r2SCAN+rVV10//rev-vdW-DF2 run on H-elimination step cyclo[C(CH₂CH₃)CH₂CH₂CH₂CH₂CH₂]* → cyclo[C(CH₂CH₃)CH₂CH₂CH₂CH₂CH]* + H* on an Ru(0001) slab (remark: the same calculation in rev-vdW-DF2 missed its lab check) finished: energy barrier for the surface reaction from the adsorbed initial state = 0.52 eV
RPBE//rev-vdW-DF2 run on elementary step CHCO* + * → CHC* + O* on Ir(211) finished: energy barrier for the surface reaction from the adsorbed initial state = 1.73 eV
rev-vdW-DF2 run on elementary step CCCHO* + * → CHCC* + O* on Mo(111) (remark: this method missed its lab check) finished: energy barrier for the surface reaction from the adsorbed initial state = 0.48 eV
r2SCAN+rVV10//rev-vdW-DF2 run on dissociation of adsorbed CH₃C(CH₂)NC into adsorbed CH₃C(CH)NC and H on the Ni/Si-terminated NiSi(111) surface (remark: the same calculation in rev-vdW-DF2 missed its lab check; the surface itself rearranges; the barrier may be far too high, as the path may not begin at the reactant's lowest pose) finished: energy barrier for the surface reaction from the adsorbed initial state = 1.54 eV
RPBE//rev-vdW-DF2 run on the reaction CHCHO* → C2H2* + O* on Rh(111) finished: energy barrier for the surface reaction from the adsorbed initial state = 1.41 eV
rev-vdW-DF2 run on reaction Ni(CH2CHCH2)(Cp)* → Ni(CH2CHCH)(Cp)* + H* on Si-terminated NiSi2(111) (remark: this method missed its lab check) finished: energy barrier for the surface reaction from the adsorbed initial state = 1.29 eV, TS energy vs. gas-phase reactant = -0.43 eV
RPBE//rev-vdW-DF2 run on CH₃CCHC(CH₂)O* → CH₃CCHCCH₂* + O* on the Al-terminated θ-CuAl₂(001) surface finished: energy barrier for the surface reaction from the adsorbed initial state = 0.98 eV
RPBE//rev-vdW-DF2 run on the reaction SiI2CH3* → CH3* + SiI2* on Si-terminated TaSi2(10-12) finished: energy barrier for the surface reaction from the adsorbed initial state = 0.96 eV